PET-OMat-S (machine-learned potential) predicts that Sn5GeSi2 (space group Cm) has a modulus of rigidity (Hill average) of 27.71 GPa, a VRH-averaged elastic modulus E of 68.65 GPa, a Voigt-Reuss-Hill Poisson ratio ν_VRH of 0.238, a theoretical Vickers hardness (Hv, empirical model) of 4.185 GPa, a polycrystalline longitudinal elastic wave velocity vl of 4.059 km s⁻¹ and a shear sound speed (polycrystalline) of 2.378 km s⁻¹.
PET-OMat-S (machine-learned potential) predicts that Pb3S2Se (space group I4/mmm) (+1% biaxial strain in the (001) plane, other dimensions held) (remark: without LO-TO splitting) has an ω_max(Γ) of 178 cm⁻¹.